Calculated properties

Within ωB97M-V/SMD//B3LYP-D4, aqueous HF$_{2}$⁻ cleaving the Si-Si bond of Si(NH$_{2}$)$_{3}$-SiH$_{3}$ (silicon-rich nitride, cluster model) (3 additional explicit H₂O, etchant at 1 mol L⁻¹, associative reaction path) (remark: this method missed its lab check) is found to have an electronic energy of the reactant complex relative to the separated reactants of -49.2 kJ/mol, an electronic energy of the first transition state relative to the separated reactants (Si-F forms) of -50.6 kJ/mol, an electronic energy of the first intermediate relative to the separated reactants (adduct) of -110.0 kJ/mol, an electronic energy of the second transition state relative to the separated reactants (Si-F forms) of -46.4 kJ/mol, an electronic energy of the second intermediate relative to the separated reactants (adduct) of -85.0 kJ/mol and an electronic energy of the third transition state relative to the separated reactants (Si-Si breaks) of -54.0 kJ/mol.
Ir on Ga's site in wurtzite GaN in P63mc (charge -1, spin 3/2, about C3v symmetry, nucleus: N with 3 Ga at 1.90 Å and 1 Ir at 2.11 Å, 2.11 Å from the atom with the most spin) was studied in hybrid DFT (HSE06), where its principal ¹⁴N hyperfine value (smallest in size) equals 3.70 MHz, its principal ¹⁴N hyperfine value (middle in size) equals 3.70 MHz, its principal ¹⁴N hyperfine value (largest in size) equals 6.77 MHz and its core-polarization part of the isotropic ¹⁴N hyperfine coupling equals -1.76 MHz.
Within rev-vdW-DF2, a 3-atom rhodium cluster supported on the bare (10$\bar{1}$0) surface of wurtzite ZnO (most favorable adsorption geometry found, cluster unreacted with the surface) (remark: the same calculation in r2SCAN+rVV10 missed its lab check; the intact adatom is only metastable) is found to have a binding energy per atom against isolated adatoms (positive if bound) of 1.22 eV.
An O atom (neighbours Ga at 1.81 Å (which has 3 O), Zn at 1.92 Å (4 O), Zn at 1.95 Å (4 O); 2.14 Å from the defect) at an O vacancy (charge +1; the missing O was bonded to 2 Ga and 1 Zn; nearest metals Ga at 1.7 Å, Ga at 1.8 Å, Zn at 2.1 Å, Zn at 3.1 Å and Ga at 3.3 Å) in amorphous Ga-Zn mixed oxide with a molar Ga-to-Zn ratio of 2:1 was studied in DFT (r2SCAN) (remark: not checked against measurements; a learned potential made the glass; this form is never the stable one in HSE06), where its isotropic ¹⁷O hyperfine coupling equals -65.6 MHz, its principal ¹⁷O hyperfine value (smallest in size) equals -49.3 MHz, its principal ¹⁷O hyperfine value (middle in size) equals -49.8 MHz and its principal ¹⁷O hyperfine value (largest in size) equals -97.8 MHz.
one Ar atom on free-standing 1H-MoSe$_{2}$ monolayer doped with one O on an upper-face Se site was studied in HSE06-D3(BJ) on r2SCAN+rVV10 geometries (remark: r2SCAN+rVV10 missed its lab check on the few such cases measured; bonds of the sheet break open; new bonds form within the sheet; partly strain, at r2SCAN+rVV10's lattice constant), where its energy relative to the free gas (at the transition state for passing through) equals 8.04 eV.
Within r2SCAN+rVV10, the ligand transfer F* + Al(CH3)3 → CH3* + AlF(CH3)2, which hands CH3 to a top Hf atom (originally bonded to 6 F; already with 1 CH3 in place of as many F) on (100) HfF$_{4}$ surface (lateral cell area of 1.52 nm²) (remark: not checked against measurements; the product has a lower form) is found to have a reaction energy (from the most strongly bound state found to the separated products) of 2.36 eV.
the gas-phase dissociative ionization e⁻ + SbH2(NiPr2) → SbH2⁺ + NiPr2 + 2 e⁻ was studied in r2SCAN-D4//ωB97X-D3(BJ) (remark: not checked against measurements), where its thermochemical threshold energy at 0 K equals 10.58 eV.
Within r2SCAN+rVV10, tetragonal (P4mm) BaTiO$_{3}$(001) sandwiched between short-circuited Pt(001) electrodes (BaO-terminated film, 17 cation planes, fcc Pt electrodes clamped to the film lattice, abrupt monodomain model, top interface with a full layer of Sr on the outermost cation sites, polarization pointing into the top interface, layers counted from the bottom one) (remark: not checked against measurements) is found to have an out-of-plane polar cation-anion offset in cation plane 1 of 0.31 Å, an out-of-plane polar cation-anion offset in cation plane 2 of 0.10 Å, an out-of-plane polar cation-anion offset in cation plane 3 of 0.14 Å, an out-of-plane polar cation-anion offset in cation plane 4 of 0.14 Å, an out-of-plane polar cation-anion offset in cation plane 5 of 0.12 Å and an out-of-plane polar cation-anion offset in cation plane 6 of 0.14 Å.
Within rev-vdW-DF2, an ordered monolayer of the thiol C8H18S (R-SH → RS* + H*, R = octyl, H* on a surface anion) on clean β-Ga$_{2}$O$_{3}$ (010) surface (surface density 2.91 molecules per nm², 2 in each cell) (remark: this kind of calculation missed its lab check; such changes were mostly too negative) is found to have a change in work function on coating (the step in the vacuum level, with no band bending) of -1.10 eV.
Within RPBE//rev-vdW-DF2, the reaction CoCp2* → Co(cyclo[CCHCHCHCH])(Cp)* + H* on Co/Si-terminated CoSi(100) precovered with 2.6 N(CH3)2 per nm² (1.56 nm² cell) (remark: any barrier to entering the layer is left out) is found to have an energy of the transition state relative to the gas-phase reactant of 1.15 eV.
S on Si's site near the interface of pseudomorphic Si0.75Ge0.25 on Si(001) (2.1 Å into the Si from interface 1, Si coordination 4) was studied in HISS (remark: one site in one model; the same calculation in HSE06 missed its lab check), where its transition level above valence band of Si0.75Ge0.25 (+2/+1) equals 0.34 eV and its transition level above valence band of Si0.75Ge0.25 (+1/0) equals 1.02 eV.
Within rev-vdW-DF2, the band of the umbrella of CH3 bonded to O (one mode per cell) at the reacting site before the step OMe* + H* → MeOH (earlier: MeOH dissociates at a bond to H) on bare ruthenium (0001) substrate (lateral cell size 1.0 nm²) (remark: not checked against measurements) is found to have an infrared intensity (per cell, field normal to the surface) of 0.4 km/mol.
the gas-phase oxidative addition Rh(EtCp)(CO) + SiH2Cl2 → Rh(SiH2Cl)(EtCp)Cl(CO) was studied in PW6B95-D3(BJ)//ωB97X-D3(BJ) (remark: the same calculation in ωB97M-V missed its lab check on transition metals' reaction enthalpies), where its reaction enthalpy at 298 K equals -149.8 kJ/mol.
Ge(110):H with one H on every top-layer Ge atom, after uptake of 1.5 HCl per nm² (lateral cell area of 1.36 nm²) was studied in r2SCAN+rVV10 (remark: a rebuilt layer, which a real surface needn't reach), where its mean Bader charge (added Cl bonded to 1 Ge) equals -0.58 e and its mean Cl-Ge bond length (added Cl bonded to 1 Ge) equals 2.209 Å.
Within r2SCAN+rVV10, WF$_{6}$ adsorbed on AlN(10$\bar{1}$0), with one F on each top Al and one H on each top N (adsorbed as the whole molecule, 1.08 per square nanometre) (remark: not checked against measurements) is found to have an adsorption energy (negative if bound) of -0.48 eV.
F-43m GaP containing 7.7×10²⁰ cm⁻³ of Mg_Ga defects (3.12% of Ga sites) (periodically repeated neutral dopants, lattice constants fixed at the undoped r2SCAN values, no SOC) was studied in HSE06 on r2SCAN geometries (remark: not checked against measurements), where its energy of the conduction valley at L relative to the band edge (undoped host) equals 0.240 eV, its change on doping in the energy of the conduction valley at L relative to the band edge equals -0.007 eV, its energy of the conduction valley at Γ relative to the band edge (undoped host) equals 0.508 eV and its change on doping in the energy of the conduction valley at Γ relative to the band edge equals 0.023 eV.